With DD-r2SCAN, we obtain for Tc on Mg's site in MgO (Fm-3m) (net spin 3 μB at charge +2 and 2 μB at charge +1) (remark: the carrier changes its orbital on the way; such barriers missed their lab check, and real ones can be far lower) a Marcus capture barrier (electron capture at charge +2) of 2.26 eV, a classical capture barrier from the configuration-coordinate curves (hole capture at charge +1) of 1.64 eV and a Marcus capture barrier (hole capture at charge +1) of 1.49 eV.

Calculations on an O self-interstitial in hexagonal lanthanum oxide (P-3m1, #164) (μ_tot(q = -1) = 1 μB, μ_tot(q = -2) = 0 μB) with HISS (remark: one charge is never the lowest (negative U); the carrier changes its orbital on the way; the host also self-traps holes; such barriers missed their lab check, and real ones can be far lower) yield a Marcus capture barrier (hole capture at charge -2) of 0.11 eV.

With DD-r2SCAN, we obtain for the Si–Bi complex (Si(i)–Bi(Si)) in silicon-I (total spin moment of 1 μB in the +2 charge state and 0 μB in the +1 charge state, with a metastable structure in the +1 charge state) (remark: one charge is never the lowest (negative U); it has rearranged away from the named sites; the pair isn't bound at some charges; such barriers missed their lab check, and real ones can be far lower) a Marcus capture barrier (electron capture at charge +2) of 0.26 eV and a Marcus capture barrier (hole capture at charge +1) of 0.03 eV.

With HISS, we obtain for a substitutional Nb atom in cubic diamond (carbon) (μ_tot(q = +1) = 0 μB, μ_tot(q = 0) = 1 μB) (remark: other motions may carry the capture; such barriers missed their lab check, and real ones can be far lower) a Marcus capture barrier (electron capture at charge +1) of 2.32 eV and a Marcus capture barrier (hole capture at charge 0) of 1.54 eV.